| crystal | symmetry | case | functional | result |
|---|---|---|---|---|
| CdInGaGeN₄ | Pc | - | r2SCAN | theoretical electronic band gap 0.74 eV |
| Tl₄PbBi₃ | P3m1 | - | phonons alone in r²SCAN, at 300 K | electronic mean free path ℓ at T = 300 K calculated with r²SCAN 2.2 nm |
| Ca2InPb | Fm-3m | (331) surface | r2SCAN | workfunction 3.25 eV |
| BeAlAsTe | R3m | bands: r2scan, direction: fastest, kelvin: 300, field: 100, length: 50 | Monte Carlo on r²SCAN's valleys | electron vd,max 1.13 10⁷ cm/s; electric field to reach 90% of the maximum electron drift velocity 85 kV/cm; drop in electron drift velocity from its peak to its value at twice the peak field 10 %; v_drift (electrons, F = 100 kV/cm) 1.07 10⁷ cm/s; electron ⟨E⟩ at 100 kV/cm 0.108 eV; average electron velocity over the first 50 nm at 100 kV/cm 1.07 10⁷ cm/s |